Calculated properties

one Sb atom on a free-standing 1H-WSe2 sheet with an O impurity on one Se site of the upper surface, where it lands from above by r2SCAN+rVV10 => Bader charge of Sb 0.10 e, Hirshfeld moment of Sb 2.62 μB, net spin moment 3 μB, shortest Sb-O distance 3.07 Å
Si1 Ti1 (No. 62), Si vacancy by GGA-PBEsol (remark: the same calculation in r2SCAN missed its lab check on diffusion in compounds) => migration barrier (along a) 2.81 eV, activation energy of diffusion, formation plus migration (along a, stoichiometric crystal at 300 °C) 5.20 eV, migration barrier (along b) 0.68 eV, activation energy of diffusion, formation plus migration (along b, stoichiometric crystal at 300 °C) 3.06 eV, migration barrier (along c) 2.81 eV, activation energy of diffusion, formation plus migration (along c, stoichiometric crystal at 300 °C) 5.20 eV